Q: What does DFT (r2SCAN) give for MoAu₅ (Cmmm, No. 65) (remark: not the ground state)?
A: The density is 17.00 g/cm³, the mean distance to the nearest neighbour is 2.845 Å, the lattice constant a is 4.286 Å, the lattice constant b is 12.15 Å, the lattice constant c is 4.054 Å and the mean distance from the Au site to its 12 nearest neighbours is 2.924 Å.